Calculated properties

CsNaFeBr4 (space group P-1, No. 2)
functional: r2SCAN+U+rVV10
shortest Fe–Br bond length: 2.42 Å
shortest Na–Br bond length: 2.87 Å
shortest Cs–Br bond length: 3.49 Å

LaCu4Zn8 (space group I4/mmm, No. 139)
functional: DFT (r2SCAN)
nearest-neighbour Cu–Cu distance: 2.43 Å
shortest Cu–Zn bond length: 2.54 Å
nearest-neighbour Zn–Zn distance: 2.62 Å
shortest La–Zn bond length: 3.14 Å